DFT results

| compound | symmetry | system | method | frequency of the lowest Γ-point optical mode (negative values denote imaginary frequencies) [cm^-1] |
|---|---|---|---|---|
| W3VCN | Imm2 | -3% biaxial strain in the (010) plane | r2SCAN | 117.4 |